Computed values

## Rb3Ce2ZrS6 (space group C2/m)
hybrid DFT (HSE06) results
theoretical band gap: 0.40 eV

## NbPd6Pt2 (space group #12)
DFT (r2SCAN) results
remark: metallic, and in good metals electrons carry most of the heat
bulk over shear modulus: 2.77
longitudinal sound speed: 4.79 km/s
transverse sound speed: 2.36 km/s
mean sound speed: 2.65 km/s
Debye temperature: 319 K
minimum lattice thermal conductivity: 0.86 W/(m K)

## C13H15ClO (space group P-1)
r2SCAN+rVV10 results
electrons per atom (filled shells, C 2p): 2.9
band centre from the valence band top (filled shells, C 2p): -4.58 eV
electrons per atom (filled shells, H 1s): 0.7
band centre from the valence band top (filled shells, H 1s): -5.39 eV
electrons per atom (filled shells, O 2p): 4.6
band centre from the valence band top (filled shells, O 2p): -3.03 eV

## La4PdAgAu2 (space group #166)
DFT (r2SCAN) results
absorption of a small sphere in water (400 to 700 nm): 25 μm²/μm³
absorption of a small sphere in water (700 to 1350 nm): 8.5 μm²/μm³